First-principles data

[hybrid DFT (HSE06)] C on N's site with added H near the interface of pseudomorphic Al0.25Ga0.75N on GaN(0001), 3.6 Å into the Al0.25Ga0.75N from interface 1, the Ga face, (0001), of GaN against Al0.25Ga0.75N (remark: one site in one model; not checked against measurements): binding energy of H relative to a free H atom (positive if bound), charge state 0 before and after binding = 3.45 eV, binding energy with respect to free atomic hydrogen (positive if favorable) for a Fermi level at the GaN valence band edge = 3.27 eV, hydrogen binding energy referenced to the isolated atom (Fermi energy at the center of the GaN bandgap, positive if favorable) = 2.73 eV, binding energy relative to an isolated H atom with the Fermi level at the conduction band minimum of GaN (positive = bound) = 1.12 eV
[HISS] Sn on Ga's site with added H near the interface of amorphous SiO2 on β-Ga2O3(-201), β-Ga2O3, d = 2.6 Å from interface 1 (remark: one site in one model; includes a wider rearrangement of the stack; not checked against measurements): binding energy (positive if bound) relative to a free H atom (Fermi level at the CBM of β-Ga2O3) = 2.26 eV
[hybrid DFT (HSE06)] O on C's site with added H near the interface of nitrided SiO2 on the polar faces of 4H-SiC, 0.9 Å deep on the 4H-SiC side of interface 1, nitrided SiO2/Si-face 4H-SiC(0001) (remark: one site in one model; not checked against measurements): binding energy of H relative to a free H atom (positive if bound), charge state +2 before and after binding = 1.46 eV, binding energy of H relative to a free H atom (positive if bound), charge state +1 before and after binding = 2.78 eV, binding energy of H relative to a free H atom (positive if bound), charge state 0 before and after binding = 2.04 eV, energy released on capture of an isolated hydrogen atom from vacuum (EF − EV = 0 in 4H-SiC) = 2.37 eV, hydrogen binding energy referenced to the isolated atom (Fermi energy at the center of the 4H-SiC bandgap, positive if favorable) = 2.50 eV, binding energy relative to an isolated H atom with the Fermi level at the conduction band minimum of 4H-SiC (positive = bound) = 2.43 eV
[DFT (r2SCAN)] a Si vacancy with added H near the interface of amorphous SiO2 on amorphous InGaZnO4, 1.8 Å into the amorphous SiO2 from interface 1 (remark: one site in one model; includes a wider rearrangement of the stack; an unsure charge correction; the passivant doesn't stay bonded at the defect; the defect moves or rebonds away from this site; not checked against measurements): detachment energy of hydrogen as a free atom when the Fermi level lies at the conduction band edge of amorphous InGaZnO4 = 4.72 eV
[hybrid DFT (HSE06)] near-interface O vacancy with H incorporated in an amorphous Al2O3/bixbyite In2O3(001) stack, 0.0 Å from interface 2 on the amorphous Al2O3 side (remark: one site in one model; includes a wider rearrangement of the stack; a lower structure may be missing; the passivant doesn't stay bonded at the defect; its depth differs with its charge; not checked against measurements): energy released on binding a free H atom with the Fermi level at the bottom of the conduction band of bixbyite In2O3 = 3.24 eV
[hybrid DFT (HSE06)] O vacancy with added H near the amorphous Al2O3/amorphous SiO2 interface, 1.2 Å from interface 2 on the amorphous Al2O3 side (remark: one site in one model; not checked against measurements): binding energy of H relative to a free H atom (positive if bound), charge state +1 before and after binding = 4.08 eV, binding energy of H relative to a free H atom (positive if bound), charge state 0 before and after binding = 1.41 eV, binding energy of H relative to a free H atom (positive if bound), charge state -1 before and after binding = 3.20 eV, detachment energy of hydrogen as a free atom when the Fermi level lies at the conduction band edge of amorphous Al2O3 = 3.11 eV
[hybrid DFT (HSE06)] (V_N + H) near the interface of Al0.25Ga0.75N(0001) with overlying Al2O3, distance from interface 1 1.5 Å, within Al0.25Ga0.75N, (0001) Ga-face in contact with Al2O3 (remark: one site in one model; the defect moves or rebonds away from this site; not checked against measurements): binding energy of H relative to a free H atom (positive if bound), charge state +1 before and after binding = 0.43 eV
[hybrid DFT (HSE06)] S_Si–H complex near the Si(001)/Si3N4 interface, located in Si, interface 1 at a distance of 3.3 Å (remark: one site in one model; not checked against measurements): binding energy of H relative to a free H atom (positive if bound), charge state +2 before and after binding = 1.05 eV, binding energy of H relative to a free H atom (positive if bound), charge state +1 before and after binding = 2.73 eV, Eb vs. free H atom (EF = EV of Si, positive if bound) = 1.79 eV, binding energy Eb with respect to a free H atom (EF at Si mid-gap, Eb > 0 if bound) = 2.35 eV